Simulation summary

formula, case, functional, remark, result
F-terminated m-ZrO2(-111) (18.0 F nm⁻²), "ligand transfer F* + SiCl4 → Cl* + SiFCl3, which hands Cl to a top Zr atom (originally bonded to 5 F and 3 O; already with 1 Cl in place of as many F), 1.33 nm² cell", HSE06-D3(BJ)//r²SCAN+rVV10, "not checked against measurements; the starting surface has a lower form; the surface is metastable, as it has a lower form", "pre-reaction adsorption energy, negative for a bound state -0.59 eV; E(adsorbed products) − E(separated reactants) 0.01 eV; ΔE (separated reactants → separated products, most stable surface structure found) -0.12 eV"
InF3(01-12), "ligand transfer F* + HBr → Br* + HF, which hands Br to a top In atom (originally bonded to 6 F), 1.17 nm² cell", ωB97M-V//r²SCAN+rVV10, not checked against measurements, "pre-reaction adsorption energy, negative for a bound state -0.36 eV; ΔE (separated reactants → separated products) -0.51 eV; E(adsorbed products) − E(separated reactants) -1.04 eV; desorption energy (E_des) of the gas-phase product 0.53 eV"
bare siloxane-terminated α-quartz SiO2(0001), "reaction NH3 → NH2* + H* (dissociative adsorption), 1.44 nm² cell", HSE06-D3(BJ)//r²SCAN+rVV10, not checked against measurements, adsorption energy prior to reaction (negative values indicate binding) -0.18 eV; E_product − E_separated reactants at the lowest-energy site found -0.24 eV
F-terminated α-Al2O3(0001) (15.3 F/nm²), "ligand transfer F* + SiFCl3 → Cl* + SiF2Cl2, which hands Cl to a top Al atom (originally bonded to 3 O and 3 F), 1.37 nm² cell", r²SCAN+rVV10, not checked against measurements, "pre-reaction adsorption energy, negative for a bound state -0.30 eV; ΔE (separated reactants → separated products, most stable surface structure found) 0.60 eV"
"(100) face of silicon in the 2×1 reconstruction, with each dimer passivated by one NH2 and one H and NH2 confined to one side of the row", "etch step (*Si)2(*SiH)Si(NH2) + HF(g) → (*Si)(*SiH)SiF(NH2) + *SiH (HF breaking the Si-Si back bond), 1.18 nm² cell", HSE06-D3(BJ)//r²SCAN+rVV10, not checked against measurements, pre-reaction adsorption energy (negative = favorable) -0.75 eV; ΔE (separated reactants → product) -0.54 eV; energy change on forming the product from the separated reactants at the most favourable site identified -0.70 eV
otherwise adsorbate-free GaN(10-10) surface, "reaction SiH2Cl2(g) + NH2* → NH(SiH2Cl)* + HCl(g) (exchange with a surface group; the two bonds swap partners) at a surface Ga atom, a neighbouring N bears H, 1.32 nm² cell", RPBE//r²SCAN+rVV10, not checked against measurements, "adsorption energy prior to reaction, negative for binding -0.18 eV; energy of the separated products relative to the separated reactants 0.20 eV; reaction energy excluding product desorption (separated reactants to adsorbed products) 0.17 eV; E_des of the gaseous product 0.03 eV"
otherwise H-covered 4H-SiC(000-1), "reaction Al(CH3)3(g) → Al(CH3)2* + CH3* (dissociative adsorption) at two neighbouring top atoms (bare C and bare C), 0.98 nm² cell", r²SCAN+rVV10, not checked against measurements; its electronic state is in doubt, "adsorption energy prior to reaction, negative for binding -0.97 eV"
"non-crystalline Si2N2O with functional groups at areal densities of 1.7 nm⁻² (NH2), 3.4 nm⁻² (OH) and 3.4 nm⁻² (NH)", "etch step (*N)(*O)2Si(NH2) + H2O(g) → (*N)(*O)2Si(OH) + NH3(g) (H2O replacing NH2), at the Si that starts bonded to O at 1.63, O at 1.64, N at 1.71 and N at 1.72 Å, whose 1.71 Å bond breaks, 1.18 nm² cell", HSE06-D3(BJ)//r²SCAN+rVV10, "not checked against measurements; one patch of a glass that a learned potential made; one site of one small amorphous model; the surface is metastable, as it has a lower form", "pre-reaction adsorption energy (negative = favorable) -0.86 eV; ΔE_rxn (separated reactants → separated products, best site found) -0.45 eV"
"Si0.5Ge0.5(100)-(2×1), with one Cl on each dimer atom", "etch step (*Ge)(*Si)GeCl2 + Cl(g) → (*Si)GeCl3 + *Ge• (Cl• breaking the Ge-Ge back bond; once the site has reacted with 1 Cl2), at a site where one Ge atom starts bonded to Cl at 2.18, Cl at 2.27, Si at 2.44, Ge at 2.53 Å, 1.22 nm² cell", r²SCAN+rVV10, not checked against measurements; includes the strain of a crowded layer; one random arrangement of the alloy; without the halogen atom's spin-orbit coupling, "pre-reaction adsorption energy, negative for a bound state -0.43 eV; ΔE_rxn (separated reactants → product) -2.09 eV"
β-Si3N4(0001) facet functionalized with F at 6.0/nm² and NH at 6.0/nm², "ligand transfer F* + SOCl2 → Cl* + SOFCl, which hands Cl to a top Si atom (originally bonded to 3 N and 1 F), 1.50 nm² cell", ωB97M-V//r²SCAN+rVV10, not checked against measurements, "pre-reaction adsorption energy, negative for a bound state -0.51 eV; ΔE (separated reactants → separated products) 0.45 eV; E(adsorbed products) − E(separated reactants) 0.14 eV; desorption energy (E_des) of the gas-phase product 0.31 eV"
bare anatase TiO2(101), "etch step SF4(g) → F (on 1 Ti) + SF3 (on 1 O) (SF4 breaking its S-F bond), 1.16 nm² cell", RPBE//r²SCAN+rVV10, not checked against measurements; the adsorbed state has already changed a bond, pre-reaction adsorption energy (negative = favorable) 0.01 eV
clean MgO(100) slab, "ligand transfer O* + WOF4 → O-WOF3* + F*, which hands F to a top Mg atom (originally bonded to 5 O), 1.41 nm² cell", r²SCAN+rVV10, not checked against measurements, "pre-reaction adsorption energy, negative for a bound state -2.92 eV; ΔE_rxn (separated reactants → product) -0.43 eV"
dimerized Ge(100)-(2×1) with one terminal Ge-Br bond per dimer atom, "etch step (*Ge)2(*GeBr)GeBr + HF(g) → (*Ge)2GeBrF + *GeHBr (HF breaking the Ge-Ge dimer bond), 1.28 nm² cell", rev-vdW-DF2//r²SCAN+rVV10, not checked against measurements, pre-reaction adsorption energy (negative = favorable) -0.23 eV; ΔE (separated reactants → product) 0.56 eV; energy change on forming the product from the separated reactants at the most favourable site identified 0.41 eV
clean GaN(10-10), "reaction Ga(CH3)3(g) → Ga(CH3)2* + CH3* (dissociative adsorption; Ga(CH3)2 goes to the N atom and CH3 to the B atom) at two bonded surface atoms (bare B and bare N), 1.32 nm² cell", ωB97M-V//r²SCAN+rVV10, not checked against measurements, "adsorption energy prior to reaction, negative for binding -1.50 eV; reaction energy ΔE, separated reactants → product -1.21 eV"
uncovered W(110) surface, "reaction Ni(CO)4 → Ni(CO)3* + CO* (dissociative adsorption), 1.13 nm² cell", r²SCAN+rVV10, not checked against measurements, "adsorption energy prior to reaction, negative for binding -5.21 eV; reaction energy ΔE, separated reactants → product -5.16 eV; best-site reaction energy, separated reactants to product (best of the sites found) -5.39 eV"
hydroxylated m-HfO2(001) slab carrying 7.6 bridging OH groups per square nanometre, "reaction O-AlMe(OiPr)* + H2O → O-Al(OH)(OiPr)* + CH4 (co-reactant's ligand exchange; following O-H* + AlMe2(OiPr) → O-AlMe(OiPr)* + CH4; the grafted Al is bonded to two O and one OH of the surface), 1.06 nm² cell", HSE06-D3(BJ)//r²SCAN+rVV10, not checked against measurements, "adsorption energy prior to reaction (negative values indicate binding) -1.02 eV; reaction energy with reactants and products at infinite separation -1.47 eV; energy change on going from infinitely separated reactants to surface-bound products, before any desorb -1.79 eV; desorption energy E_des of the gaseous product 0.32 eV"
clean InP(110) slab, "reaction Ga(CH3)3(g) → Ga(CH3)2* + CH3* (dissociative adsorption; Ga(CH3)2 goes to the P atom and CH3 to the In atom) at two top atoms that face each other across a trough (bare In and bare P), 1.47 nm² cell", r²SCAN+rVV10, not checked against measurements, adsorption energy prior to reaction (negative values indicate binding) -1.23 eV; product energy relative to the isolated reactants -1.17 eV
bare Cu(111), "reaction AlHMe2 → AlMe2* + H* (dissociative adsorption), 0.88 nm² cell", rev-vdW-DF2//r²SCAN+rVV10, not checked against measurements, "adsorption energy prior to reaction, negative for binding -1.38 eV; reaction energy ΔE, separated reactants → product -1.49 eV"
clean InN(000-1)-2×2 with In adatoms, "reaction Ga(CH3)3(g) → Ga(CH3)2* + CH3* (dissociative adsorption; Ga(CH3)2 goes to the N rest atom and CH3 to the In adatom) at an adatom and the nearest rest atom (bare In and bare N), 1.30 nm² cell", RPBE//r²SCAN+rVV10, not checked against measurements, "adsorption energy prior to reaction, negative for binding -0.61 eV; reaction energy ΔE, separated reactants → product -1.95 eV"
clean GaP(110) slab, "etch step *GaF2 + HF(g) → *GaF2-F + H (on 1 P), where F is shared with Ga (HF splitting its H-F bond; once the site has reacted with 2 HF), 1.25 nm² cell", RPBE//r²SCAN+rVV10, not checked against measurements, "pre-reaction adsorption energy, negative for a bound state -0.39 eV; ΔE_rxn (separated reactants → product) -0.47 eV"
LaF3(0001), "ligand transfer F* + HI → I* + HF, which hands I to a top La atom (originally bonded to 9 F), 1.33 nm² cell", HSE06-D3(BJ)//r²SCAN+rVV10, not checked against measurements; other bonds change too, "pre-reaction adsorption energy, negative for a bound state -0.47 eV; ΔE (separated reactants → separated products) -0.43 eV; E(adsorbed products) − E(separated reactants) -0.89 eV; desorption energy (E_des) of the gas-phase product 0.46 eV"
MgF2(110) surface, "ligand transfer F* + B(CH3)3 → CH3* + BF(CH3)2, which hands CH3 to a top Mg atom (originally bonded to 5 F), 1.58 nm² cell", r²SCAN+rVV10, not checked against measurements, "pre-reaction adsorption energy, negative for a bound state -0.83 eV; E(adsorbed products) − E(separated reactants) 1.22 eV; ΔE (separated reactants → separated products, most stable surface structure found) 1.93 eV"
"hydroxylated hexagonal La2O3(0001), with 10.0 OH per nm²", "reaction O-Ta(NMe2)4* + H2O → O-Ta(NMe2)3(OH)* + HNMe2 (co-reactant's ligand exchange; following O-H* + Ta(NMe2)5 → O-Ta(NMe2)4* + HNMe2; the grafted Ta is bonded to one O of the surface), 1.20 nm² cell", ωB97M-V//r²SCAN+rVV10, not checked against measurements, "adsorption energy prior to reaction, negative for binding -0.78 eV; energy of the separated products relative to the separated reactants -0.43 eV; reaction energy from separated reactants to separated products, best site found -1.19 eV; reaction energy excluding product desorption (separated reactants to adsorbed products) -0.97 eV; E_des of the gaseous product 0.54 eV"
clean GaAs(111)A-2×2, "reaction Ga(C2H5)3(g) → Ga(C2H5)2* + C2H5* (dissociative adsorption; Ga(C2H5)2 goes to the As atom and C2H5 to the Ga atom) at two bonded surface atoms (bare Ga and bare As), 1.66 nm² cell", RPBE//r²SCAN+rVV10, not checked against measurements, "adsorption energy prior to reaction, negative for binding 0.44 eV; reaction energy ΔE, separated reactants → product 0.08 eV"